Simulation summary

- amorphous Ti<sub>35</sub>Al<sub>15</sub>N<sub>50</sub> with one Ti atom replaced by Y, site average: RPBE on r²SCAN geometries (remark: not checked against measurements; a learned potential made the glass; only 1 site gave a value; sites were chosen for an easy hop of the host's atom) dopant–vacancy pair binding energy, adjacent Ti vacancy, positive if attractive 0.87 eV
- amorphous TiSi with one Ti atom replaced by Nb, site average: RPBE on r²SCAN geometries (remark: not checked against measurements; a learned potential made the glass; sites were chosen for an easy hop of the host's atom) dopant–vacancy pair binding energy, adjacent Ti vacancy, positive if attractive 0.03 eV, hopping barrier to a neighbouring vacant Ti site 1.07 eV, vacancy-hop activation energy relative to Ti self-diffusion (migration barrier difference minus binding energy) 0.21 eV